Simulation summary

crystal & system & functional & remark & result \\
\hline
SiH on the Mo/Si-terminated (110) surface of tetragonal MoSi$_2$ & - & rev-vdW-DF2 & this method missed its lab check & energy of formation from SiH$_4$(g) and H$_2$(g) -0.74 eV \\
vapor-phase HI addition to MoOF$_4$ producing Mo(OH)F$_4$I & - & ωB97M-V//ωB97X-D3(BJ) & - & Eckart tunneling coefficient of the highest-lying transition state at 100 °C 4.4; Eckart tunneling coefficient of the highest-lying transition state at 200 °C 2.4; Eckart tunneling coefficient of the highest-lying transition state at 300 °C 1.8; Eckart tunneling coefficient of the highest-lying transition state at 400 °C 1.5 \\
ligand exchange between [CrOF$_4$(OH)]⁻ and HF yielding [CrOF$_5$]⁻ and H$_2$O in aqueous solution & - & ωB97M-V/SMD//B3LYP-D4 with 12 explicit outer waters & not checked against measurements, and ωB97M-V/SMD's mean absolute error on binding constants is 1.8 log units; a relaxation didn't converge; a species often fell apart among outer waters & log10(K$_{eq}$) at T = 25 °C -6.1; Δ$_r$G° at 25 °C 34.7 kJ mol⁻¹ \\
initially unpassivated molybdenum (100) surface with chlorine adsorbed to an areal density of 7.6 atoms/nm² & 0.79 nm² surface cell & RPBE//r2SCAN+rVV10 & r2SCAN+rVV10 missed its lab check on level shifts; r2SCAN+rVV10's magnetism here may be an artefact & E$_{vac}$ − E$_F$ 5.04 eV; change in work function from the unmodified surface 1.13 eV \\
NF$_3$ on clean NiAl(110) & molecular adsorption, coverage 1.08 nm⁻² & r2SCAN+rVV10 & at best metastable, as a reacted form is lower in r2SCAN+rVV10 & adsorption-induced deformation energy of the surface 0.00 eV; adsorbate preparation energy 0.00 eV; adsorbate-surface interaction energy E$_{int}$ at the adsorbed geometry -0.17 eV; change in nonlocal dispersion energy on adsorption -0.13 eV; zero-point energy change upon adsorption (ΔZPE) 0.01 eV; ω$_{max}$ of the adsorbate (harmonic) 1036 1/cm \\
Si(110) with H termination away from the reaction site & reaction Cl* + H* → HCl(g) (recombinative desorption) at two top atoms that surface each other across a trough (Si-Cl and Ge-H), 1.25 nm² surface cell & r2SCAN+rVV10 & - & zero-point vibrational energy correction to the barrier height -0.09 eV; ΔZPE of reaction (to separated products) -0.07 eV \\
outward hopping of H atoms at the CoSi(100) surface with Co/Si termination & the most weakly bound atom of an adsorbed layer of 10.3 H atoms/nm² (8 per cell), with the others left on the surface, from its most stable site up to 2.15 Å deep to that on the surface, no tunneling & RPBE + harmonic transition-state theory on rescaled rev-vdW-DF2 geometries and vibrations & not checked against measurements; metastable, as a structure with two adatoms bonded lies lower; rough, as the saddle is mainly a motion of other atoms; almost no barrier, so only a formal rate & base-10 logarithm of the rate constant in s⁻¹ at 200 °C 13.0; base-10 logarithm of the rate constant in s⁻¹ at 300 °C 13.1; base-10 logarithm of the rate constant in s⁻¹ at 400 °C 13.1 \\
isolated neutral V–Ni diatomic system & lowest of the calculated electronic states & scalar-relativistic r2SCAN & - & HOMO eigenvalue at an interatomic distance of 1.1 Å -3.30 eV; HOMO eigenvalue at an interatomic distance of 1.2 Å -3.57 eV; HOMO eigenvalue at an interatomic distance of 1.3 Å -3.63 eV; HOMO eigenvalue at an interatomic distance of 1.4 Å -3.65 eV; HOMO eigenvalue at an interatomic distance of 1.5 Å -3.60 eV; HOMO eigenvalue at an interatomic distance of 1.6 Å -3.53 eV \\
clean Cu(111) & Cl atom (bonded to Si; one of 2 alike) of intact adsorbed SiH2Cl2, θ = 1.14 nm⁻² & RPBE ΔSCF on r2SCAN+rVV10 geometries & not checked against measurements & Cl 2p3/2 binding energy shift relative to Cl bonded to Si in gas-phase SiH$_2$Cl$_2$ (work function of the adsorbate-free surface added) -2.54 eV \\
gas-phase ion-pair formation e⁻ + InH2(OSiMe3) → InH2⁺ + OSiMe3⁻ + e⁻ & - & CCSD(T)//ωB97X-D3(BJ) & not checked against measurements & 0 K thermochemical limit for the reaction 7.90 eV \\
antipolar orthorhombic (Pbca) ZrO$_2$ doped with 6.25 cat.% Ce & film constrained in plane to the (111) net of the polar phase, biaxially strained by -2%, own lowest-energy orientation, alloy modeled by one Zr$_{30}$Ce$_2$O$_{64}$ SQS & HSE06 on r2SCAN+rVV10 geometries & not checked against measurements & computed E$_g$ (counting any defect levels) 4.2 eV \\
gas-phase reaction Te(nPr)2 → TeH(nPr) + propene & - & CCSD(T)//PBE0-D3(BJ) & not checked against measurements & molar enthalpy of reaction, Δ_rH_m, at 298 K 88.3 kJ mol⁻¹ \\
polar Pca2₁ phase of Hf$_{0.5}$Zr$_{0.5}$O$_2$ with 12.5 cat.% Ga and 12.5 cat.% Ta & zero external stress, random alloy modelled by one Hf$_{12}$Zr$_{12}$Ga$_4$Ta$_4$O$_{64}$ SQS & DFT (r2SCAN) & not checked against measurements & a lattice parameter 5.339 Å; b 4.995 Å; lattice constant c 5.049 Å \\
Si(100)-(2×1):H with H–Si–Si–H dimers & C atom (in C13H17HfO; bonded to 3 H and C; 6.1 Å above the adsorbate-free surface's top heavy atom) of the adsorbed product of the step Si-H* + Hf(MeCp)2Me(OMe) → Si-Hf(MeCp)2(OMe)* + CH4, θ = 0.85 nm⁻² & PBEsol ΔSCF on r2SCAN+rVV10 geometries & not checked against measurements; the product may have lower forms & core-level C 1s binding-energy shift (relative to C bonded to 3 H and C in gaseous Hf(MeCp)2Me(OMe)) 0.19 eV \\
gas-phase dissociative electron attachment e⁻ + BMe(OH)2 → BMe(OH)⁻ + OH & - & B2GP-PLYP-D3(BJ)//ωB97X-D3(BJ) & not checked against measurements & 0 K thermochemical limit for the reaction 6.19 eV \\
In-Ga-Zn oxide (amorphous, 3:2:1 metal atomic ratio) & In atom (bonded to 6 O and 1 H; to 6 O without the defect; 2.00 Å from the defect) at interstitial H (charge -1; as H on metal; nearest metals In at 1.7 Å, In at 2.0 Å, Ga at 2.6 Å, Ga at 2.7 Å and Ga at 3.5 Å) & LAK on r2SCAN geometries & such values missed their lab check, which had only other elements; a learned potential made the glass; usually not the lowest form at this charge & ¹¹⁵In nuclear quadrupole coupling constant (C_Q) 163 MHz \\